bare rutile-phase SnO₂ (110) substrate by HSE06 ΔSCF on r2SCAN+rVV10 geometries (remark: its lab check passed, but had no case like this; its calibration, in a metal, may not carry over) → bulk-like Sn 3d5/2 binding energy at about 6 Å depth (vacuum-level reference, calibrated using one measured line) 493.20 eV